DFT results

[HSE06 on r2SCAN geometries] low-density amorphous InGaZnO4 (5.24 g/cm³), Ga atom (bonded to 4 O; 3.40 Å from the defect) at an O vacancy (charge 0; the missing O was bonded to 2 In and 2 Zn; nearest metals In at 1.5 Å, Zn at 2.3 Å, In at 2.3 Å, Zn at 3.3 Å and Ga at 3.4 Å) (remark: such values missed their lab check; a learned potential made the glass): quadrupole coupling C_Q of ⁷¹Ga = 17.1 MHz